DFT results

1. NbW₃S₅Te₃ in P3m1, (0001) plane strained biaxially by +1.5%: HSE06+D3(BJ) calculated band gap 0.00 eV
2. Pb₂CoNbO₆ in Fm-3m: WC (remark: doubtful: the cells may be in different spin or electronic states, so their differences needn't come from the stated change) calculated band gap 0.42 eV
3. Pd5P in C2/m: r2SCAN meta-GGA calculated band gap 0.00 eV
4. Hg₃Cd₅S₇Se in P3m1, fixed Hg₃Zn₅S₇Se cell: HSE06 hybrid DFT calculated band gap 1.45 eV
5. As₂S₃ in Pnma: LDA (VWN) calculated band gap 1.02 eV [observed: As2S3 (amorphous): optical gap 2.3 eV (approximate one-photon absorption edge)]
6. KLi₃Ta₄O₁₂ in Im-3: HSE06 hybrid DFT calculated band gap 4.01 eV
7. Ca₂AsI in P3m1, +3.38% [0001]/[1-100] shear strain: HSE06@PBE calculated band gap 2.77 eV
8. Ga₂In₄P₅As in P3m1: HSE06 hybrid DFT calculated band gap 0.94 eV
9. Na₂Ba₂UO₂S₄ in P-1, (001) plane strained biaxially by +4.5%: DD-r²SCANH calculated band gap 3.28 eV
10. Hf₄FeIr₃ in I4/mmm: optB88-vdW calculated band gap 0.00 eV
11. Ti₂PtNiSi₂ in R3m: HSE12s calculated band gap 1.08 eV
12. C10H12P2O4 in P-1: DSH calculated band gap 6.67 eV
13. Sr₂CuO₂I in R-3m, (0001) plane strained biaxially by -2.4%: HSE06 hybrid DFT calculated band gap 4.05 eV
14. CrRh₄CuAl₂ in P4/mmm: DFT-LDA calculated band gap 0.00 eV
15. Hg3SSe2 in P3m1, on the lattice of Cd3SSe2: HSE12 calculated band gap 0.18 eV
16. PbCO₃ in Pmmn, under 2 GPa pressure: HSE06 hybrid DFT calculated band gap 4.88 eV [observed: PbCO3 (Pnma) at ambient pressure: band gap 4.4 eV]